Computed values

(2×1)-reconstructed Si(100) surface with one H per dimer atom, of which 6.8 per nm² are then replaced with Cl, recoil ejection of SiCl from the surface, kick along the outward normal to the group SiCl as a whole, which has 3 Si-Si bonds to the surface and whose Si lies 1.94 Å below the highest atom, 1.18 nm² cell at 0 K, one trajectory after a recoil of 9.526 eV; r²SCAN molecular dynamics; force on the SiCl group directed back towards the surface at 120.21 fs 0.69 eV/Å; force on the SiCl group directed back towards the surface at 153.44 fs 0.34 eV/Å